DFT results

- SrTa2N4 (#63): HSE calculated minimum direct band gap 1.40 eV, calculated band gap in the presence of spin-orbit coupling 1.14 eV
- CuGa3P2Se2 (C2): HSE calculated minimum direct band gap 1.60 eV
- antifluorite lithium oxide: HSE calculated minimum direct band gap 7.16 eV
- Ca2MnWO6 (#146): HSE calculated minimum direct band gap 3.48 eV, density ρ 5.57 g/cm³, ΔE vs. competing phases 22 meV/atom
- α-ferric oxide: r²SCAN+U calculated minimum direct band gap 2.46 eV; vs experiment: smallest direct gap = 2.58 eV (corundum, photoelectrochemical spectral response)
- AgZn2AlSe4 (I-42m): HSE calculated minimum direct band gap 2.21 eV
- AlSI (#14): HSE calculated minimum direct band gap 3.87 eV
- yttrium sulfide (#62): HSE calculated minimum direct band gap 1.45 eV; vs experiment: Y2S3 (monoclinic, P21/m): band gap = 2.58 eV
- BaNdInO4 (#14): HSE (remark: 4f levels left out) calculated minimum direct band gap 4.35 eV
- Ruddlesden-Popper strontium orthotitanate (#139): r²SCAN0 calculated minimum direct band gap 4.84 eV, density ρ 5.10 g/cm³, ΔE vs. competing phases -11 meV/atom; vs experiment: density = 4.7 g/cm³
- Sr3Ga2O6 (#15): HSE calculated minimum direct band gap 3.96 eV
- SrYSi4N7 (#186): HSE calculated minimum direct band gap 4.31 eV
- Mg2NbN3 (#15): HSE calculated minimum direct band gap 3.02 eV
- YAl2N3 (#36): HSE calculated minimum direct band gap 3.55 eV
- ordered Al2CSe0.5S0.5 (#82): HSE calculated minimum direct band gap 2.28 eV
- Ca2SiB2O7 (P-421m): HSE calculated minimum direct band gap 7.86 eV